First-principles data

formula	symmetry	method	result
Ca2ZnWN4	Pmn2_1	r²SCAN	distance to the convex hull 58 meV atom⁻¹; cohesive energy of the solid 5.05 eV atom⁻¹; density 5.29 g cm⁻³; ΔH_f (incl. SOC) -0.947 eV atom⁻¹
LaAgZn	Pnma	r²SCAN	d_NN(Ag–Zn) 2.72 Å; d_NN(La–Ag) 3.20 Å
ScCoSi3	Cmmm	r²SCAN	imaginary dielectric function ε_2 (interband only) at 3 eV 17; imaginary dielectric function ε_2 (interband only) at 5 eV 13
Y8C3OSe4	R-3m	r²SCAN	density of states at the Fermi level 0.25 per eV per atom
InF	Pbcm	r²SCAN+rVV10 shifted to the HSE06 gap	calculated absorption onset relative to the band gap 1.11 eV; threshold energy for direct absorption of 10 per micrometer 2.38 eV; direct optical absorption coefficient α at λ = 589 nm 2.8 per μm; theoretical maximum power conversion efficiency of a 0.5 μm thick solar cell from direct absorption 8.7 %
Ag2Cu2F7	Fd-3m	r²SCAN	d_NN(Cu–F) 1.96 Å; d_NN(Ag–F) 2.24 Å
BaNi2N4	Cmmm	r²SCAN	shear modulus G 40.2 GPa; Young's modulus E 105 GPa; Poisson ratio 0.30; density 4.95 g cm⁻³; hydrostatic bulk modulus 62.8 GPa; universal anisotropy index A^U 12
Sr3PaV2O9	P1	r²SCAN+U	electron effective mass 12.00 m0
La6TeBr8	R-3	r²SCAN+rVV10	imaginary dielectric function ε_2 (interband only) at 3 eV 2.3; imaginary dielectric function ε_2 (interband only) at 5 eV 1.9
Sr3TiRuO7	I4mm	r²SCAN	mean Ru spin moment together with the spin it induces in its surroundings 1.99 μB
K3Sc2PuS6	C2/m	r²SCAN	V_zz(Sc) 0.56 ×10²¹ V/m²; EFG asymmetry (Sc) 0.16; size of the Sc NMR quadrupolar coupling C_Q 2.97 MHz; maximum scandium nuclear quadrupole resonance (NQR) frequency 0.634 MHz
Hf2Ni2Sn	P4/mbm	r²SCAN	electronic density of states N(E_F) with SO coupling 0.37 per eV per atom
Li3Pd2Ga3	R3m	r²SCAN	optical reflectivity R at 450 nm 44 %; optical reflectivity R at 550 nm 57 %; optical reflectivity R at 633 nm 76 %; optical reflectivity R at 650 nm 79 %
Mg2CrTaO6	P2_1/m	r²SCAN+U	C11 312 GPa; C12 93.3 GPa; C13 135 GPa; C22 371 GPa; C23 104 GPa; C33 381 GPa
Rb4Ac3PuO8	R-3m	r²SCAN+U	calculated band gap 1.45 eV
CrPaO4	Pbcn	r²SCAN+U	electron DOS effective mass 32 m0; effective density of states for electrons at room temperature 4.6e+21 cm⁻³; energy offset of the next same-spin conduction band 0.00 eV; hole effective mass m_h* 8.8 m0; density of states effective mass of holes 12 m0; 300 K effective density of valence-band states N_V 1.1e+21 cm⁻³
TaNb2W2Mo4	C2/m	r²SCAN	5d orbital population per Ta atom (occupied states) 3.9; E_F-referenced center of mass of the occupied Ta 5d partial DOS -2.12 eV; 4d orbital population per Nb atom (occupied states) 4.3; E_F-referenced center of mass of the occupied Nb 4d partial DOS -2.12 eV; 5d orbital population per W atom (occupied states) 4.8; E_F-referenced center of mass of the occupied W 5d partial DOS -2.59 eV
TlRuV2O8	C2/m	r²SCAN	electron effective mass 2.10 m0
La2AsSe	I4_1/amd	r²SCAN+rVV10	mean atoms-in-molecules (AIM) basin volume for La 23.2 Å³; mean atoms-in-molecules (AIM) basin volume for As 35.3 Å³; mean atoms-in-molecules (AIM) basin volume for Se 33.3 Å³
Am4Zr3O12	P-1	r²SCAN	2p orbital population per O atom (occupied states) 4.8; barycentre of the filled part of the O 2p band referenced to the valence band edge E_v -4.25 eV
Cu3Hf3S8	R-3m	r²SCAN	3d orbital population per Cu atom (occupied states) 9.6; E_F-referenced center of mass of the occupied Cu 3d partial DOS -2.11 eV; 5d orbital population per Hf atom (occupied states) 2.6; 3p orbital population per S atom (occupied states) 4.7; E_F-referenced center of mass of the occupied S 3p partial DOS -3.59 eV
Cs3NpO2Cl4	C2/c	r²SCAN+U	saturation magnetisation μ_0M_s 0.071 T
Y2IrTe	R3m	r²SCAN+rVV10	optical reflectivity R at 450 nm 40 %; optical reflectivity R at 550 nm 37 %; optical reflectivity R at 633 nm 38 %; optical reflectivity R at 650 nm 39 %
Sc4AsTeSe2	P2/m	r²SCAN	plasma energy 3.57 eV; root mean square (RMS) electron velocity on the Fermi surface 4.65 ×10⁵ m/s; interconnect figure of merit ρλ 19.2 ×10⁻¹⁶ Ω m²; ħω_p,min 2.79 eV; highest plasma frequency ω_p in any direction 3.91 eV; electrical resistivity times electron mean free path (ρ·λ) for transport along the best axis 16.2 ×10⁻¹⁶ Ω m²